DFT results

vdW-DF3-opt1 predicts that a (100)-oriented surface of Al1 Co1 La1 (space group Pbcm) (5.6 Å film) (remark: doubtful: it includes the strain energy of another functional's geometry) has a surface energy of 0.85 J/m2.

r²SCAN gives the (0001) surface of TiMo4 (space group R-3m) (18.1 Å film) a surface energy of 2.97 J/m2.

HISS+SOC predicts that a (100)-oriented surface of ordered Rb$_{0.2}$Na$_{0.8}$I (space group C2/m) (13.4 Å film) (remark: doubtful: it includes the strain energy of another functional's geometry) has a surface energy of 0.18 J/m2.

r²SCAN+rVV10 gives a (100)-oriented surface of K1 Pt1 Rb1 Te2 (space group Imm2) (10.0 Å film) (remark: doubtful: it includes the strain energy of another functional's geometry) a surface energy of 0.82 J/m2.

r²SCAN+rVV10 gives a (100)-oriented surface of Au1 Mn1 O3 (space group P2$_{1}$/m) (8.9 Å film) (remark: not the ground state; doubtful: it includes the strain energy of another functional's geometry) a surface energy of 1.38 J/m2.

r²SCAN predicts that the (100) surface of PdAu2Sn6 (space group C2/m) (20.2 Å film) has a surface energy of 0.69 J/m2.

PBEsol predicts that a (100)-oriented surface of Cr1 Mo1 W1 (space group P4/nmm) (4.6 Å film) has a surface energy of 3.81 J/m2.

HSE06 predicts that a (100)-oriented surface of As1 La1 Ni1 Rh1 Sn1 (space group P4/nmm) (8.6 Å film) (remark: doubtful: it includes the strain energy of another functional's geometry) has a surface energy of 1.07 J/m2.

HISS predicts that a (10$\bar{1}$0)-oriented surface of Al3 Pd1 Ta2 (space group P6$_{3}$/mmc) (4.5 Å film) (remark: doubtful: it includes the strain energy of another functional's geometry) has a surface energy of 2.45 J/m2.

LDA predicts that a (010)-oriented surface of Ge2 Se2 Sn1 Te1 (space group Cmc2$_{1}$) (9.1 Å film) (remark: doubtful: it includes the strain energy of another functional's geometry) has a surface energy of 0.18 J/m2.

PBEsol gives a (110)-oriented surface of α-TiPt (4.7 Å film) a surface energy of 1.80 J/m2.

PET-OMAD-S+D3(BJ) (machine-learned potential) predicts that a (11$\bar{2}$0)-oriented surface of ordered Hg$_{0.75}$Zn$_{0.25}$Te (space group R3m) (9.1 Å film) has a surface energy of 0.39 J/m2.

BLYP predicts that a (110)-oriented surface of Cr1 N5 Ti2 Zr2 (space group I4/mmm) (6.6 Å film) (remark: doubtful: it includes the strain energy of another functional's geometry) has a surface energy of 0.87 J/m2.

HISS gives the (11-20) surface of PdCo2NiGe2 (space group P3m1) (6.0 Å film) (remark: doubtful: it includes the strain energy of another functional's geometry) a surface energy of 0.97 J/m2.

PBEsol predicts that the (110) surface of PdAl2 (space group Fm-3m) (10.4 Å film) has a surface energy of 1.45 J/m2.

r²SCAN gives a (110)-oriented surface of Pt1 Ta5 (space group C2/m) (12.7 Å film) a surface energy of 2.92 J/m2.